Relaxed structures from a DFT study of O on As's site at the Ga core of the perfect 60° dislocation in GaAs (F-43m)

They can include metastable forms and reference structures, such as a clean host or a free molecule. Learned potentials proposed many of the starting structures, and made any amorphous part.

The defect in the dipole's cell (As287Ga288O, charge -1), relaxed in r2SCAN:
576
Lattice="18.9511 -19.7375 -0.8986 22.6495 19.7375 0.508 0 0 16.0337" pbc="T T T"
As 24.783 -0.424 -0.186
Ga 27.005 0.472 -0.177
As 23.021 -3.7 0.022
Ga 18.334 -2.881 0.004
Ga 25.326 -2.843 0.03
O 30.036 2.377 0.001
Ga 23.185 -6.159 0.147
As 16.097 -3.758 0.088
As 20.645 -16.863 0.203
Ga 23.025 -16.024 0.203
As 23.193 -13.554 0.233
As 25.612 -10.26 0.233
Ga 20.931 -9.447 0.222
As 20.878 -6.988 0.165
As 27.964 -6.888 0.213
Ga 16.263 -6.201 0.222
As 30.347 -3.385 0.2
Ga 16.111 -16.04 0.258
As 16.278 -13.584 0.317
Ga 25.557 -12.754 0.253
Ga 18.582 -12.742 0.259
As 18.627 -10.285 0.263
Ga 27.956 -9.411 0.277
Ga 30.302 -5.944 0.283
Ga 14.059 -9.497 0.377
As 14.005 -7.072 0.385
Ga 11.642 -3.025 0.414
As 11.134 -0.65 0.387
As 11.767 -10.312 0.498
Ga 32.882 -2.707 0.485
Ga 9.472 -6.381 0.615
As 7.162 -7.069 0.72
As 9.469 -3.997 0.741
As 40.419 -0.437 0.656
As 33.478 -0.293 0.732
Ga 35.877 0.432 0.691
As 36.447 2.864 0.82
Ga 5.169 -2.865 0.871
Ga 32.373 3.973 0.857
Ga 34.431 7.015 0.94
Ga 1.192 0.437 1.042
As 32.082 6.328 1.026
As 5.709 -0.446 1.069
Ga 8.135 0.329 1.068
As 8.822 2.745 1.139
Ga 29.811 10.259 1.158
Ga 11.357 3.457 1.272
As 11.316 6.011 1.256
Ga 13.653 6.934 1.336
Ga 27.606 6.996 1.267
As 27.538 9.432 1.262
As 13.657 9.458 1.283
Ga 25.337 13.571 1.338
As 18.407 6.153 1.421
As 25.326 6.18 1.377
Ga 20.717 6.98 1.42
As 20.672 9.442 1.384
Ga 16.004 10.281 1.355
Ga 22.978 10.275 1.359
As 23.029 12.733 1.38
As 16.063 12.769 1.355
Ga 18.424 13.562 1.395
As 25.505 16.027 1.414
As 16.253 2.837 1.476
As 23.227 2.862 1.54
Ga 18.559 3.686 1.512
Ga 25.475 3.736 1.489
As 18.617 16.025 1.451
Ga 20.991 16.862 1.46
As 14.442 -0.545 1.553
Ga 16.672 0.386 1.68
As 21.347 -0.438 1.776
As 28.355 -0.153 1.822
Ga 23.602 0.421 1.777
Ga 29.986 1.744 1.834
As 19.519 -3.715 2.03
Ga 21.796 -2.877 1.996
As 26.643 -3.573 2.072
Ga 14.929 -2.934 2.074
Ga 28.985 -2.597 2.115
As 17.195 -16.886 2.245
Ga 19.534 -16.024 2.214
Ga 22.045 -12.725 2.238
As 22.103 -10.257 2.228
Ga 24.434 -9.427 2.226
As 17.42 -7.013 2.226
As 24.409 -6.945 2.165
Ga 19.699 -6.168 2.16
Ga 26.737 -6.069 2.19
As 19.714 -13.564 2.256
Ga 15.181 -12.725 2.331
As 29.12 -10.301 2.298
Ga 17.484 -9.458 2.27
As 31.476 -6.863 2.312
As 15.199 -10.293 2.367
Ga 12.863 -6.278 2.407
As 12.746 -3.863 2.396
Ga 10.625 -9.548 2.532
Ga 33.855 -6.101 2.453
As 34.005 -3.62 2.5
As 10.607 -7.145 2.59
Ga 36.438 -2.858 2.559
Ga 32.215 0.821 2.587
Ga 6.075 -6.221 2.748
As 36.955 -0.427 2.676
Ga 39.338 0.417 2.67
As 6.159 -3.788 2.849
Ga 8.46 -3.102 2.788
Ga 35.417 3.814 2.82
As 33.102 3.094 2.943
As 35.535 6.226 2.93
As 2.27 -0.422 3.038
As 9.047 -0.733 3.094
Ga 4.648 0.432 3.07
As 5.205 2.862 3.102
Ga 7.653 3.625 3.137
Ga 28.883 3.61 3.078
Ga 30.95 7.055 3.092
As 30.956 9.467 3.131
As 7.762 6.119 3.163
As 28.742 6.093 3.205
Ga 10.141 6.904 3.238
As 12.668 2.708 3.316
Ga 12.488 10.342 3.264
Ga 26.408 10.273 3.274
As 26.432 12.715 3.322
Ga 13.144 0.235 3.436
Ga 14.99 3.64 3.436
As 14.879 6.129 3.365
As 21.887 6.157 3.43
Ga 17.21 6.97 3.41
Ga 24.17 6.998 3.379
As 17.181 9.448 3.368
As 24.117 9.448 3.355
Ga 19.512 10.264 3.387
As 19.573 12.73 3.396
Ga 21.903 13.561 3.392
Ga 24.433 16.879 3.433
As 19.768 2.86 3.543
As 26.601 2.93 3.507
Ga 22.047 3.7 3.521
As 22.097 16.019 3.452
As 17.892 -0.444 3.736
Ga 20.152 0.411 3.739
Ga 27.016 0.511 3.737
As 24.806 -0.43 3.82
As 23.017 -3.704 4.029
Ga 18.335 -2.879 4.013
Ga 25.323 -2.853 4.034
As 16.099 -3.754 4.097
As 20.645 -16.866 4.208
Ga 16.09 -16.041 4.246
Ga 23.025 -16.025 4.209
As 23.193 -13.556 4.241
As 25.611 -10.262 4.24
Ga 20.928 -9.45 4.228
As 20.875 -6.99 4.172
As 27.961 -6.894 4.217
Ga 16.266 -6.195 4.23
Ga 23.182 -6.164 4.152
As 30.328 -3.391 4.194
As 16.269 -13.585 4.32
Ga 25.556 -12.756 4.26
Ga 18.575 -12.744 4.264
As 18.623 -10.287 4.269
Ga 27.955 -9.415 4.281
Ga 30.298 -5.95 4.278
Ga 14.067 -9.482 4.388
As 14.011 -7.06 4.395
Ga 11.643 -3.026 4.421
As 11.135 -0.651 4.396
As 11.784 -10.291 4.514
Ga 32.845 -2.672 4.473
Ga 9.472 -6.383 4.622
As 33.332 -0.22 4.586
Ga 35.792 0.452 4.637
As 7.162 -7.073 4.723
As 9.47 -3.998 4.748
As 40.425 -0.441 4.658
As 36.414 2.868 4.8
Ga 5.171 -2.865 4.878
Ga 1.196 0.433 5.048
Ga 32.081 3.975 5.014
Ga 34.438 7.042 4.964
As 5.709 -0.446 5.075
Ga 8.135 0.33 5.075
As 8.823 2.745 5.147
As 32.128 6.36 5.068
As 29.855 3.121 5.244
Ga 27.593 6.986 5.208
As 27.536 9.428 5.247
Ga 29.812 10.253 5.158
Ga 11.359 3.459 5.28
As 11.317 6.012 5.264
Ga 13.654 6.935 5.344
As 13.658 9.458 5.289
Ga 25.338 13.572 5.342
As 18.408 6.154 5.43
As 25.315 6.181 5.384
Ga 20.718 6.98 5.428
As 20.673 9.442 5.392
Ga 16.005 10.281 5.362
Ga 22.979 10.275 5.365
As 23.031 12.732 5.387
As 16.065 12.768 5.359
Ga 18.427 13.561 5.402
As 25.506 16.027 5.42
As 16.253 2.839 5.486
Ga 18.559 3.688 5.521
Ga 25.437 3.739 5.474
As 18.619 16.024 5.454
Ga 20.993 16.859 5.465
As 14.444 -0.541 5.563
As 23.201 2.859 5.552
Ga 16.673 0.389 5.692
As 21.358 -0.439 5.784
As 28.257 -0.339 5.82
Ga 23.616 0.422 5.778
As 19.52 -3.715 6.039
Ga 21.797 -2.878 6.004
As 26.607 -3.642 6.082
Ga 14.932 -2.928 6.083
Ga 28.951 -2.735 6.142
Ga 30.244 0.929 6.147
As 17.183 -16.885 6.236
Ga 19.525 -16.027 6.212
Ga 22.039 -12.732 6.244
As 22.094 -10.266 6.235
Ga 24.425 -9.444 6.235
As 17.421 -7.013 6.234
As 24.391 -6.969 6.173
Ga 19.7 -6.169 6.168
Ga 26.717 -6.118 6.2
As 19.709 -13.567 6.26
Ga 15.181 -12.732 6.342
As 29.119 -10.302 6.305
Ga 17.485 -9.46 6.279
As 31.474 -6.861 6.314
As 15.201 -10.297 6.376
Ga 12.87 -6.266 6.417
Ga 33.851 -6.092 6.447
As 12.75 -3.853 6.406
Ga 10.638 -9.524 6.542
As 34.004 -3.603 6.475
As 10.614 -7.125 6.602
Ga 36.439 -2.848 6.555
As 36.918 -0.412 6.628
Ga 39.317 0.42 6.65
Ga 6.076 -6.223 6.753
Ga 8.46 -3.102 6.795
Ga 32.557 0.708 6.762
Ga 35.452 3.785 6.844
As 6.159 -3.788 6.856
As 33.171 3.069 6.949
As 35.541 6.207 6.939
As 2.273 -0.427 7.045
As 9.046 -0.732 7.101
Ga 4.649 0.431 7.078
As 5.205 2.862 7.109
Ga 7.653 3.624 7.145
Ga 30.99 7.113 7.096
As 30.965 9.514 7.149
Ga 28.739 3.921 7.227
As 7.762 6.119 7.17
Ga 10.14 6.904 7.246
As 12.67 2.712 7.326
As 28.71 6.321 7.254
Ga 12.488 10.342 7.27
Ga 26.408 10.272 7.269
As 26.433 12.715 7.325
Ga 13.144 0.239 7.444
Ga 14.992 3.643 7.447
As 14.881 6.131 7.374
As 21.888 6.158 7.441
Ga 17.212 6.97 7.42
Ga 24.17 7.004 7.39
As 17.184 9.447 7.375
As 24.117 9.451 7.364
Ga 19.515 10.263 7.396
As 19.576 12.729 7.404
Ga 21.906 13.559 7.401
Ga 24.436 16.874 7.442
As 26.584 2.915 7.49
Ga 22.039 3.701 7.537
As 22.099 16.018 7.459
As 19.764 2.859 7.557
As 17.9 -0.442 7.745
Ga 20.163 0.412 7.749
As 24.824 -0.426 7.827
Ga 27.049 0.499 7.788
As 23.018 -3.702 8.04
Ga 18.338 -2.877 8.022
Ga 25.326 -2.861 8.047
As 16.101 -3.752 8.105
As 20.64 -16.865 8.209
Ga 23.021 -16.027 8.214
As 23.19 -13.558 8.248
As 25.609 -10.267 8.249
Ga 20.93 -9.449 8.238
As 20.876 -6.988 8.181
As 27.96 -6.906 8.229
Ga 16.269 -6.193 8.239
Ga 23.183 -6.164 8.162
As 30.338 -3.417 8.215
Ga 16.126 -16.039 8.263
As 16.281 -13.583 8.33
Ga 25.554 -12.759 8.268
Ga 18.583 -12.741 8.274
As 18.627 -10.285 8.278
Ga 27.955 -9.424 8.292
Ga 30.302 -5.97 8.294
Ga 14.071 -9.482 8.396
As 14.014 -7.059 8.403
Ga 11.644 -3.019 8.432
As 11.134 -0.645 8.403
As 11.788 -10.292 8.52
Ga 32.884 -2.735 8.493
Ga 9.474 -6.372 8.633
As 40.412 -0.434 8.646
As 7.163 -7.054 8.738
As 33.527 -0.323 8.712
Ga 35.922 0.435 8.681
As 9.471 -3.989 8.759
As 36.471 2.862 8.82
Ga 5.17 -2.867 8.886
Ga 1.188 0.434 9.046
Ga 32.141 3.955 8.987
Ga 34.445 7.039 8.965
As 5.707 -0.447 9.085
Ga 8.133 0.329 9.084
As 32.136 6.347 9.064
As 8.821 2.745 9.155
As 29.907 3.102 9.162
Ga 29.816 10.276 9.177
Ga 11.357 3.459 9.289
As 11.316 6.013 9.273
Ga 27.558 7.085 9.274
As 13.657 9.46 9.297
As 27.523 9.498 9.28
As 18.412 6.156 9.441
As 25.316 6.184 9.396
Ga 13.653 6.936 9.352
Ga 20.722 6.98 9.441
As 20.676 9.443 9.403
Ga 16.004 10.283 9.365
Ga 22.984 10.275 9.379
As 23.032 12.732 9.398
As 16.063 12.772 9.356
Ga 18.425 13.564 9.405
Ga 25.343 13.56 9.355
As 25.508 16.019 9.431
As 16.257 2.841 9.498
Ga 18.564 3.689 9.538
Ga 25.445 3.736 9.49
As 18.619 16.029 9.451
Ga 20.993 16.864 9.469
As 14.444 -0.539 9.57
As 23.209 2.86 9.561
Ga 16.673 0.39 9.699
As 21.376 -0.434 9.796
Ga 23.64 0.423 9.799
As 28.271 -0.339 9.865
As 19.523 -3.711 10.048
Ga 21.801 -2.875 10.016
As 26.611 -3.641 10.095
Ga 14.933 -2.927 10.091
Ga 30.278 0.91 10.12
Ga 19.541 -16.025 10.226
As 22.097 -10.264 10.245
Ga 24.426 -9.443 10.244
As 17.424 -7.011 10.243
As 24.393 -6.967 10.183
Ga 19.702 -6.166 10.178
Ga 26.72 -6.118 10.209
Ga 28.96 -2.745 10.157
As 17.209 -16.886 10.253
As 19.714 -13.565 10.271
Ga 15.189 -12.729 10.349
Ga 22.043 -12.731 10.254
As 29.118 -10.306 10.316
Ga 17.488 -9.457 10.288
As 31.474 -6.871 10.332
As 15.205 -10.295 10.384
Ga 12.872 -6.265 10.425
As 12.751 -3.852 10.415
Ga 10.641 -9.524 10.546
Ga 33.858 -6.122 10.462
As 34.024 -3.645 10.499
As 10.616 -7.125 10.609
Ga 36.457 -2.865 10.569
As 36.993 -0.436 10.67
Ga 39.363 0.416 10.674
Ga 6.074 -6.215 10.768
Ga 8.459 -3.099 10.806
Ga 32.593 0.718 10.755
Ga 35.483 3.786 10.845
As 6.157 -3.782 10.868
As 33.202 3.075 10.945
As 35.551 6.209 10.942
As 2.261 -0.422 11.05
As 9.046 -0.73 11.111
Ga 4.642 0.431 11.085
As 5.2 2.861 11.117
Ga 31.001 7.106 11.091
Ga 7.65 3.623 11.153
Ga 28.769 3.909 11.158
As 7.76 6.117 11.179
As 28.724 6.31 11.249
As 30.97 9.509 11.155
As 12.667 2.711 11.334
Ga 10.139 6.901 11.256
Ga 12.488 10.336 11.282
Ga 26.407 10.275 11.321
As 14.879 6.132 11.382
Ga 17.21 6.974 11.427
Ga 24.177 6.998 11.408
As 24.119 9.448 11.38
As 17.18 9.452 11.382
Ga 19.513 10.268 11.403
As 19.572 12.735 11.41
As 26.432 12.717 11.353
Ga 21.903 13.564 11.409
Ga 24.433 16.877 11.449
Ga 13.143 0.238 11.452
As 26.612 2.919 11.496
Ga 14.989 3.643 11.455
As 21.894 6.158 11.455
As 22.095 16.024 11.466
As 19.783 2.863 11.571
Ga 22.066 3.701 11.562
As 17.898 -0.441 11.749
As 24.86 -0.41 11.849
Ga 20.16 0.414 11.752
Ga 27.102 0.512 11.865
As 23.026 -3.694 12.049
Ga 18.338 -2.876 12.03
As 16.102 -3.751 12.113
Ga 25.334 -2.848 12.061
As 20.644 -16.864 12.227
Ga 23.024 -16.026 12.227
Ga 20.932 -9.446 12.247
As 20.88 -6.985 12.191
As 27.961 -6.901 12.239
Ga 16.27 -6.192 12.247
Ga 23.187 -6.157 12.173
As 30.34 -3.407 12.233
Ga 16.138 -16.038 12.273
As 16.283 -13.583 12.34
As 23.192 -13.557 12.258
Ga 25.556 -12.757 12.278
Ga 18.585 -12.74 12.284
As 18.628 -10.283 12.288
As 25.61 -10.265 12.258
Ga 27.955 -9.42 12.302
Ga 30.301 -5.962 12.307
Ga 14.073 -9.481 12.402
As 14.015 -7.059 12.41
Ga 11.643 -3.021 12.44
As 11.134 -0.646 12.413
As 11.791 -10.291 12.525
Ga 32.889 -2.75 12.494
Ga 9.473 -6.377 12.641
As 7.161 -7.061 12.745
As 40.424 -0.436 12.679
As 33.549 -0.348 12.687
Ga 35.935 0.426 12.686
As 9.47 -3.993 12.767
As 36.484 2.857 12.826
Ga 5.168 -2.863 12.898
As 29.941 3.037 13.048
Ga 32.134 3.955 12.957
Ga 34.453 7.041 12.965
As 5.704 -0.444 13.093
Ga 8.132 0.329 13.093
Ga 1.196 0.435 13.066
As 32.148 6.344 13.062
As 8.819 2.745 13.164
Ga 29.813 10.268 13.181
Ga 11.356 3.458 13.298
As 11.315 6.012 13.282
Ga 27.604 6.993 13.322
As 27.542 9.433 13.306
As 13.657 9.458 13.309
As 18.408 6.156 13.447
As 25.33 6.176 13.414
Ga 13.652 6.935 13.362
Ga 20.718 6.982 13.449
As 20.671 9.444 13.41
Ga 16.005 10.279 13.379
Ga 22.978 10.277 13.388
As 23.028 12.735 13.406
As 16.064 12.766 13.378
Ga 18.425 13.56 13.42
Ga 25.336 13.574 13.369
As 25.503 16.029 13.442
As 16.254 2.839 13.503
Ga 18.56 3.689 13.54
Ga 25.516 3.736 13.535
As 18.622 16.025 13.474
Ga 20.996 16.863 13.483
As 14.443 -0.542 13.578
As 23.258 2.867 13.583
Ga 16.673 0.388 13.705
As 21.362 -0.433 13.794
Ga 23.622 0.423 13.794
As 28.331 -0.257 13.946
Ga 21.8 -2.873 14.023
As 19.523 -3.711 14.056
As 26.627 -3.613 14.104
Ga 14.931 -2.93 14.099
Ga 19.535 -16.025 14.241
As 24.4 -6.957 14.192
Ga 19.702 -6.166 14.187
Ga 26.726 -6.095 14.217
Ga 28.97 -2.673 14.168
As 17.198 -16.884 14.274
As 19.714 -13.564 14.281
Ga 22.044 -12.728 14.263
As 22.1 -10.261 14.253
As 29.119 -10.301 14.326
Ga 17.488 -9.458 14.298
Ga 24.43 -9.435 14.252
As 17.423 -7.012 14.252
As 31.475 -6.862 14.344
Ga 15.19 -12.728 14.36
As 15.203 -10.295 14.392
Ga 12.869 -6.27 14.432
As 12.748 -3.857 14.422
Ga 10.636 -9.531 14.549
Ga 33.856 -6.108 14.478
As 34.016 -3.627 14.522
Ga 30.282 1.093 14.527
As 10.613 -7.132 14.617
Ga 36.448 -2.858 14.584
As 36.961 -0.426 14.705
Ga 39.342 0.418 14.694
Ga 32.601 0.613 14.72
Ga 6.074 -6.221 14.775
Ga 8.458 -3.102 14.814
Ga 35.499 3.791 14.847
As 6.157 -3.787 14.875
As 33.227 3.006 14.875
As 35.549 6.21 14.948
As 9.045 -0.733 15.12
As 2.269 -0.421 15.066
Ga 4.647 0.433 15.097
As 5.204 2.863 15.129
Ga 30.984 7.108 15.066
Ga 7.652 3.625 15.163
Ga 28.935 3.71 15.173
As 7.761 6.119 15.189
As 30.964 9.506 15.16
As 12.667 2.709 15.341
As 28.777 6.163 15.307
Ga 10.14 6.904 15.265
Ga 12.488 10.342 15.292
Ga 26.409 10.269 15.314
As 14.879 6.129 15.39
Ga 17.209 6.97 15.436
Ga 24.173 6.999 15.415
As 17.18 9.448 15.394
As 24.117 9.448 15.383
Ga 19.511 10.265 15.413
As 19.572 12.731 15.423
As 26.432 12.713 15.354
Ga 21.902 13.563 15.419
Ga 13.143 0.235 15.46
Ga 14.989 3.641 15.462
As 21.89 6.157 15.458
As 22.096 16.021 15.479
Ga 24.432 16.881 15.461
As 19.774 2.86 15.569
As 26.686 2.912 15.557
Ga 22.055 3.699 15.554
As 17.895 -0.445 15.757
Ga 20.157 0.411 15.758
